Calculated properties

## β-Si<sub>3</sub>N<sub>4</sub>(0001) with 6.0 NH<sub>2</sub>/nm² and 6.0 NH/nm², band of the symmetric C-H stretch of CH3 bonded to Si (2 modes per cell) at the reacting site after the step N-H* + SiMe2(NMe2)2 → N-SiMe2(NMe2)* + HNMe2, slab model with a cell area of 1.5 nm²
GGA-PBEsol results
remark: such values missed their lab check in r2SCAN+rVV10; the product may have lower forms
harmonic wavenumber (intensity-weighted mean): 2940 cm-1

## InGaZnO<sub>4</sub> (amorphous, quench rate = 270 K/ps), In atom (with a share of the trapped electrons; neighbours O at 2.06, 2.42 and 2.43 Å; nearest metal Zn at 3.14 Å; 2.84 Å from the defect) at interstitial H (charge -1; as a hydroxyl; nearest metals In at 2.6 Å, In at 2.7 Å, Ga at 2.8 Å, In at 2.8 Å and In at 3.0 Å)
LAK ΔSCF on r2SCAN geometries results
remark: not checked against measurements; a learned potential made the glass; metals trap two of the electrons, and in HSE06 such forms are almost never as stable as charge +1; includes a lasting rearrangement of the glass; without the cell's charged background, about 0.2 eV higher per unit of positive charge
core-level In 3d binding-energy shift (relative to its element's mean in the defect-free film): -0.42 eV

## the gas-phase dissociative electron attachment e⁻ + Al(EtCp)Me → Al(EtCp) + CH3⁻
r2SCAN-D4//ωB97X-D3(BJ) results
remark: not checked against measurements
thermochemical threshold energy at 0 K: 1.28 eV

## Si_3≡C• defect near the interface of SiO<sub>2</sub> on the polar faces of 4H-SiC, 0.8 Å into the 4H-SiC from interface 2, the C face, (000-1), of 4H-SiC against SiO2, total charge 0, reaction: C-H + HCl → C-Cl + H2
RPBE results
remark: one path at one site in one model; not checked against measurements
energy of the initial state relative to the neutral passivated site alone and HCl in the gas: 0.94 eV
energy of the transition state relative to the neutral passivated site alone and HCl in the gas: 7.21 eV
energy of the final state relative to the neutral passivated site alone and HCl in the gas: 3.5 eV
reaction energy from separated reactants to separated products: 3.14 eV

## TMS-functionalized α-cristobalite SiO<sub>2</sub>(101) with 2.4 O-TMS and 2.4 OH per nm², Al atom (bonded to O and 2 C, and to O of the surface) of intact adsorbed AlMe2(OiPr), areal coverage of 0.61 per square nanometer
PBEsol ΔSCF on r2SCAN+rVV10 geometries results
remark: not checked against measurements; one of several forms of this termination
core-level Al 2p3/2 binding-energy shift (relative to Al bonded to O and 2 C in gaseous AlMe2(OiPr)): -1.95 eV

## gas-phase oxidative addition of HCl to RhCl₃ to form RhHCl₄
ωB97X-D3(BJ) results
remark: a ground state's spin is unsure
activation entropy at 298 K and 1 bar (from separated reactants, triplet path): -125.8 J/(mol K)
zero-point contribution to the activation enthalpy (from separated reactants, triplet path): 1.0 kJ/mol

## substitutional O at the Ti site 1.0 Å below the Si-terminated C54-TiSi<sub>2</sub>(111) surface, shortest axis a, longest axis c, oxygen relaxes out of the lattice site
RPBE on rescaled rev-vdW-DF2 geometries results
remark: the same calculation in rev-vdW-DF2 missed its lab check on pure metals; the clean surface is partly reconstructed
substitution energy (O taken from gaseous H2O minus H2, Ti returned to solid Ti): 1.56 eV
segregation energy (from the like site 4.7 Å deep, negative if this site is favored): -2.24 eV

## wurtzite Al<sub>0.75</sub>Sc<sub>0.25</sub>N doped with 16.7% Y on the cation sites, film orientation (0001), biaxial strain +3%, one Al<sub>28</sub>Sc<sub>12</sub>Y<sub>8</sub>N<sub>48</sub> SQS, switching path: uniform, via layered hexagonal
GGA-PBEsol results
spontaneous polarization (half the charge switched along c): 72.5 μC/cm²

## surface dissociation step CH<sub>3</sub>CCHC* + * → CH<sub>2</sub>CCHC* + H* on Co/Si-terminated CoSi(100)
optB88-vdW//rev-vdW-DF2 results
remark: the same calculation in rev-vdW-DF2 missed its lab check
activation barrier from the adsorbed reactant: 0.83 eV

## the transition state of the gas-phase silylation In(CH3)3 + SiH2Cl2 → In(SiHCl2)(CH3)2 + CH4, singlet path
ωB97X-D3(BJ) results
In-C distance (breaking bond): 2.38 Å
In-C Mayer bond order (breaking bond): 0.55
H-Si distance (breaking bond): 1.83 Å
H-Si Mayer bond order (breaking bond): 0.46
In-Si distance (forming bond): 2.87 Å
In-Si Mayer bond order (forming bond): 0.30

## PdBa<sub>2</sub> (Pnma, no. 62), r2SCAN cell and atomic positions, with c > a > b
r²SCAN results
product ρλ of resistivity and mean free path (constant mean free path, along a): 25.5 ×10⁻¹⁶ Ω m²
product ρλ of resistivity and mean free path (constant mean free path, along b): 29.3 ×10⁻¹⁶ Ω m²
product ρλ of resistivity and mean free path (constant mean free path, along c): 60.9 ×10⁻¹⁶ Ω m²
product ρλ of resistivity and mean free path (constant mean free path, from the conductivity's mean over directions): 33.4 ×10⁻¹⁶ Ω m²

## elementary step AlH<sub>3</sub>(N(CH<sub>3</sub>)<sub>3</sub>)* → AlH<sub>2</sub>(N(CH<sub>3</sub>)<sub>3</sub>)* + H* over the Al/Ir-terminated IrAl(110) slab
harmonic transition-state theory on optB88-vdW//rev-vdW-DF2 results
remark: the same calculation in rev-vdW-DF2 missed its lab check on barriers; it probably has a faster way to split
log10 of the forward rate constant in s⁻¹ (200 °C): 11.7
log10 of the forward rate constant in s⁻¹ (300 °C): 11.9
log10 of the forward rate constant in s⁻¹ (400 °C): 12.1
log10 of the reaction probability per collision from the gas (300 °C): 0.0

## a-In–Ga–Zn–O with cation ratio In:Ga:Zn = 5:1:3, O atom (neighbours Zn at 1.95 Å (which has 4 O), Ga at 2.06 Å (5 O), In at 2.10 Å (5 O), In at 2.34 Å (6 O)), pristine, quenched model 4
HSE06 ΔSCF on r2SCAN geometries results
remark: not checked against measurements; a learned potential made the glass
core-level O 1s binding-energy shift (relative to its element's mean in the defect-free film): 0.14 eV

## reaction [In(C<sub>6</sub>H<sub>4</sub>O<sub>2</sub>)(H<sub>2</sub>O)<sub>4</sub>]⁺ + C<sub>6</sub>H<sub>4</sub>O<sub>2</sub>²⁻ ⇌ [In(C<sub>6</sub>H<sub>4</sub>O<sub>2</sub>)<sub>2</sub>(H<sub>2</sub>O)<sub>2</sub>]⁻ + 2 H<sub>2</sub>O in aqueous solution, ligand, in any protonation state: catecholate
LC-ωPBE-D3(BJ)/SMD//B3LYP-D4 with no outer waters results
remark: the same calculation in ωB97M-V/SMD missed its lab check; the method's mean absolute error on like measurements is 8.8 log units
log10 of the binding constant at 25 °C: 30.7

## fluorite AuAl2(110) with one adsorbed N atom per cell, 153 Å² surface cell
r2SCAN + Boltzmann transport results
remark: this method missed its lab check on pure metals; the bare face reconstructs in this cell; includes a change of the whole surface's reconstruction
diffuseness 1 - p of electron scattering (share of drift momentum lost, 0 if specular): 0.654
added resistivity times thickness per surface of a thick film (averaged over current directions): 11.61 μΩ cm nm
added resistivity times thickness per surface of a thick film (current along [1-10]): 12.28 μΩ cm nm
added resistivity times thickness per surface of a thick film (current along [001]): 10.96 μΩ cm nm
diffuse-scattering cross-section per defect: 56.6 Å²
rise in resistivity times thickness over the clean surface's, scaled to one defect per nm²: 10.06 μΩ cm nm

## Sn-substituted beta-Ga<sub>2</sub>O<sub>3</sub> (C2/m, Ga-site fraction 1.67%, dopant concentration 6.3×10²⁰ cm⁻³), uncharged dopants in a regular array, each next to 6 oxygen atoms, r2SCAN lattice as before doping, mirror-only site symmetry, SOC ignored
r²SCAN results
remark: the same calculation in HSE06 missed its lab check
optical effective mass along a (undoped host with as many electrons in rigid bands): 0.398 m_e
optical effective mass along b (undoped host with as many electrons in rigid bands): 0.391 m_e
optical effective mass normal to a and b (undoped host with as many electrons in rigid bands): 0.382 m_e

## the gas-phase reaction S(OEt)2 → S(OEt) + OEt
PBE0-D3(BJ) results
remark: not checked against measurements
bond dissociation enthalpy at 298 K: 249.1 kJ/mol
reaction entropy at 298 K and 1 bar: 198 J/(mol K)

## single gas-phase pair of neutral Mo and Sb atoms, most stable electronic state found, E = 0 for the dissociated atoms
scalar-relativistic LDA results
remark: not checked against measurements
interaction energy (1.4 Å apart): 46.82 eV
interaction energy (1.5 Å apart): 30.50 eV
interaction energy (1.6 Å apart): 19.02 eV
interaction energy (1.8 Å apart): 5.455 eV
interaction energy (2 Å apart): -0.539 eV
interaction energy (2.2 Å apart): -2.825 eV

## unsupported (-101) nanosheet comprising 8 cationic layers of m-ZrO<sub>2</sub> (P21/c), with 1 × (3 O → 2 N) substitution on each surface per 35 Å² cell
r2SCAN+rVV10 results
remark: not checked against measurements
change from the bulk in the spacing between cation layers 1 and 2 (counted from the surface, mean of both faces): -18.7 %
change from the bulk in the spacing between cation layers 2 and 3 (counted from the surface, mean of both faces): -2.6 %
change from the bulk in the spacing between cation layers 3 and 4 (counted from the surface, mean of both faces): 4.5 %
change from the bulk in the spacing between cation layers 4 and 5 (counted from the surface, mean of both faces): -0.4 %

## bare NiSi(010), in the setting Pnma, whose b is the shortest axis, surface Si atom (bonded to 4 Ni and Si, and to N of the adsorbate; 0.1 Å above the adsorbate-free surface's top heavy atom) beside adsorbed atomic N, coverage 0.89 per nm²
PBEsol ΔSCF on r2SCAN+rVV10 geometries results
remark: its lab check passed, but had no case like this; the thin slab distorts; the surface is metastable, as it has a lower form
core-level Si 2p3/2 binding energy (from the Fermi level, calibrated to one measured line): 99.81 eV
core-level Si 2p3/2 binding-energy shift (relative to the substrate's own line): 0.05 eV

## amorphous ternary oxide containing gallium and zinc in a mole ratio of 5 to 1, O atom (bonded to 3 Ga; 3.15 Å from the defect) at an O vacancy holding two H (charge +2; as one H on metal and a hydroxyl; the missing O was bonded to 3 Ga; nearest metals Ga at 1.8 Å, Ga at 1.9 Å, Ga at 2.2 Å, Ga at 3.4 Å and Ga at 3.7 Å)
r²SCAN results
remark: not checked against measurements; a learned potential made the glass; without the cell's charged background, about 0.2 eV higher per unit of positive charge; with the core hole its sign may differ
initial-state O 1s binding-energy shift (relative to its element's mean in the defect-free film): 0.67 eV
initial-state O 1s binding-energy shift (relative to the same atom without the defect): 0.18 eV

## interstitial chlorine in amorphous indium gallium zinc oxide (In:Ga:Zn = 3:2:1), E<sub>F</sub> = E<sub>CBM</sub>, with respect to ½Cl<sub>2</sub>, site geometry at charge -1: chloride ion, d(Cl–In) = 2.59 and 2.86 Å
r²SCAN results
remark: a learned potential made the glass; not checked against measurements; one site in one model; includes a lasting rearrangement of the glass
formation energy (charge -1): -0.29 eV

## bare, unpassivated (10-10) AlN, C atom (bonded to 2 C and N) of intact adsorbed aniline, areal coverage of 1.08 per square nanometer
r2SCAN ΔSCF on r2SCAN+rVV10 geometries results
remark: not checked against measurements
initial-state part of the C 1s shift (relative to C bonded to N and 2 C in gaseous aniline): 1.75 eV

## gaseous Sb(OH)⁻, doublet, anion of: hydroxoantimony
ωB97X-D3(BJ) results
harmonic wavenumber (mode 1 of 3 in ascending order): 516 cm-1
harmonic wavenumber (mode 2 of 3 in ascending order): 863 cm-1
harmonic wavenumber (mode 3 of 3 in ascending order): 3908 cm-1

## loss of one H atom from adsorbed N₂H₄ to the Mo(110) surface, leaving NH₂NH* and H*, at a bromine precoverage of 3.6 atoms per nm², surface cell area 1.12 nm²
r2SCAN+rVV10//rev-vdW-DF2 results
remark: not checked against measurements
reaction energy (each species adsorbed separately): -1.10 eV

## Ge (Fd-3m), interstitial Cu at the intrinsic stacking fault on (111), charge +1, relative to its lowest site in the bulk
r2SCAN (VASP) results
remark: not checked against measurements
site energy (0.0 Å from the fault's middle, beside 6 Ge): -0.149 eV
site energy (1.6 Å from the fault's middle, beside 6 Ge, the lower of its 2 distinct values): -0.056 eV
site energy (1.6 Å from the fault's middle, beside 6 Ge, the higher of its 2 distinct values): 0.165 eV
site energy (3.3 Å from the fault's middle, beside 6 Ge): -0.062 eV
site energy (4.5 Å from the fault's middle, beside 4 Ge): 0.036 eV
site energy (4.9 Å from the fault's middle, beside 6 Ge): -0.025 eV

## reaction Hf(HN(CH3)2)N* → HfN* + HN(CH3)2* on Hf/N-terminated HfN(100)
harmonic transition-state theory on RPBE//rev-vdW-DF2 results
remark: the program warned about an electronic state
log10 of the forward rate constant in s⁻¹ (200 °C): 0.9
log10 of the forward rate constant in s⁻¹ (300 °C): 2.9
log10 of the forward rate constant in s⁻¹ (400 °C): 4.3
log10 of the backward rate constant in s⁻¹ (300 °C, per site at unit coverages): 7.6

## surface reaction ScBr<sub>2</sub>(ads) + H(ads) → ScBr(ads) + HBr(ads) on Al/Sc-terminated Al<sub>3</sub>Sc(111)
r2SCAN+rVV10//rev-vdW-DF2 results
remark: this method puts whole depositions too far uphill
reaction energy (each species adsorbed separately): 2.92 eV

## a-In–Ga–Zn–O with cation ratio In:Ga:Zn = 2:1:1, O atom (bonded to 2 In and 1 Ga; 2.76 Å from the defect) at an O vacancy holding two H (charge +2; as one H on metal and a hydroxyl; the missing O was bonded to 2 Ga and 1 Zn; nearest metals Ga at 1.8 Å, Ga at 1.9 Å, Zn at 2.1 Å, Ga at 2.5 Å and Ga at 3.7 Å)
HSE06 on r2SCAN geometries results
remark: such values missed their lab check; a learned potential made the glass
quadrupole coupling C_Q of ¹⁷O: 5.80 MHz

## H-covered GaN(0001) surface, reaction GaCl(g) + H* → GaHCl* (insertion in a surface bond) at a surface Ga atom, 3/4 ML H, 1.05 nm² supercell
transition-state theory on RPBE//r2SCAN+rVV10 results
remark: not checked against measurements
log10 of the rate of crossing the barrier in s⁻¹ (from the gas at 1 Torr, per free site, 700 °C): -2.4
log10 of the rate of crossing the barrier in s⁻¹ (from the gas at 1 Torr, per free site, 900 °C): -1.6
log10 of the rate of crossing the barrier in s⁻¹ (from the gas at 1 Torr, per free site, 1100 °C): -1.0
log10 of the rate constant of crossing the barrier in s⁻¹ (from the adsorbed state, 700 °C): 4.3
log10 of the rate constant of crossing the barrier in s⁻¹ (from the adsorbed state, 900 °C): 5.8
log10 of the rate constant of crossing the barrier in s⁻¹ (from the adsorbed state, 1100 °C): 6.9

## gas-phase dissociation isoprene⁺ → CH2CHCCH2⁺ + CH3, parent molecule: 2-methyl-1,3-butadiene
ωB97M-V//ωB97X-D3(BJ) results
remark: not checked against measurements
dissociation energy at 0 K: 2.68 eV

## fluorine incorporated in place of oxygen in an amorphous oxide of In, Ga and Zn in the atomic ratio 1:2:1, site mean, E<sub>F</sub> set to the CBM, μ values = ½E(F<sub>2</sub>) and ½E(O<sub>2</sub>)
HSE06 (relaxed in HSE06) results
remark: a learned potential made the glass; not checked against measurements
formation energy (charge +1): -0.73 eV